Simulation summary

[r2SCAN+D3(BJ)] RbAgIn2Br8 in P-1 (remark: doubtful: it includes the strain energy of another functional's geometry): ΔE_mix vs. P21/c RbInBr4 and P21/c AgInBr4 = 4.804 meV atom⁻¹